According to r2SCAN+rVV10//rev-vdW-DF2, CH3OH* dissociation into CH2OH* + H* on the Ir(211) surface at an acac coverage of 1.6 nm⁻² (1.82 nm² cell, acac: acetylacetonate) (remark: the same calculation in rev-vdW-DF2 missed its lab check on clean surfaces' barriers; the layer has a lower arrangement that the search missed; the layer rearranges into a higher form than its reference, and a lower one may exist; the search may have missed a lower arrangement of the layer; any barrier to entering the layer is left out) has a transition-state energy referenced to the vapour-phase reactant of -0.59 eV.
At the rev-vdW-DF2 level, the reaction SiH(CH3)3* → Si(CH3)3* + H* on Mo(110) precovered with 2.9 (CH3)3CN per nm² (1.75 nm² cell) (remark: this method missed its lab check on clean surfaces' barriers; any barrier to entering the layer is left out; the saddle is mainly another motion than the bond's breaking) shows a transition-state energy referenced to the vapour-phase reactant of 0.17 eV.